First-principles data

PBE+D3(BJ) run on Mo₂SSe₂Te in P3m1, no. 156, +0.5% biaxial strain in the (0001) plane finished: elastic strain energy = 0.583 meV atom⁻¹, direction-averaged in-plane stress σ_ip (positive for tension) = 1.062 GPa
MACE-MPA-0 (machine-learned potential) run on beta-Sn₃N₄, -0.75% uniaxial strain along [11-20] finished: elastic strain energy = 0.331 meV atom⁻¹, longitudinal stress in uniaxial tension (+) or compression (−) = -0.839 GPa